DFT results

Formula; System; Method; Remark; Result
amorphous SiO₂ with 4.1×10¹⁴ OH/cm²; "reaction [C2H3O2]* + Mo(C6H6)2 → [C2H3O2]Mo(C6H6)* + C6H6 at a full inhibitor layer of acetic acid (bound by AcOH + OH* → C2H3O2* + H2O; 3.4 per nm²), less one molecule per cell,, cell footprint 1.45 nm²"; HSE06-D3(BJ)//r²SCAN+rVV10; "not checked against measurements; from a constrained structure, not a true saddle; one patch of a glass that a learned potential made; the slab has a lower form"; transition-state energy relative to the adsorbed state 1.97 eV
slab of Si(111) in which every first-layer atom is bonded to one CH₃; etch step (*Si)3Si(CH3) + H2O(g) → (*Si)2Si(CH3)(OH) + *SiH (H2O breaking the Si-Si back bond), computational cell spanning 1.15 nm² in the surface plane; HSE06-D3(BJ)//r²SCAN+rVV10 with a ωB97M-V cluster correction; r2SCAN+rVV10 missed its lab check on barriers; "ΔE‡ relative to the adsorbed reactants 2.86 eV; barrier height relative to the separated reactants 2.76 eV; energy barrier for the reverse reaction 2.06 eV; largest energy rise from any state to a later one on the reaction profile (overall barrier) 2.86 eV"